- Cd5HgS4Te2 in P1, no. 1, Se atom occupying a S lattice site (Se_{S}) (site 3 of 4), 1 out of 16: PET-OMAD-S+D3(BJ) (machine-learned potential) energy of substitution 0.32 eV
- chalcopyrite ZnSnAs2 in I-42d, Ni substituting for Zn, 1 in 8: r²SCAN a 5.851 Å, unit-cell parameter c 11.69 Å, mean dopant-site bond length (CN = 4) 2.317 Å, volume change per atom -1.093 %
- Cu2Sc2Sn in P4/mbm, no. 127: PET-MAD-S 1.6 (machine-learned potential) volume 17.9 Å3/atom
- La9ScSn2 in P4/mmm, no. 123, neutral vacancy on the La sublattice (V_{La}) (site 4 of 4), 24-atom simulation cell: LDA electronic density of states near the Fermi level (within about 0.4 eV) 1.274 states/eV per atom
- potassium hexafluoroarsenate (KAsF6) in R-3m, no. 166, (11-20) slab, slab thickness = 3.7 Å: GGA-PBEsol surface energy 0.07 J/m^2
- Hf4CuZn in P4/mmm, (110) surface, 4.5 Å film: r²SCAN surface energy 1.99 J/m^2
- Rh2Ni3, (001) film, about 13 Å thick ({110} on the underlying cubic axes): r²SCAN (remark: doubtful) work function Φ 4.64 eV
- In2B2As3Sb in Cm, (010) surface, 7.4 Å film: GGA-PBEsol surface energy 0.41 J/m^2